Calculated properties

PBE gives Ba1 O6 Sr1 Ti1 Zr1 (space group Pmmm, #47) (remark: doubtful: the cell and its end members may not have kept one structure) a formation energy referenced to the P4/mmm phases of Ba2ZrTiO6 and Sr2ZrTiO6 of 2.121 meV/atom.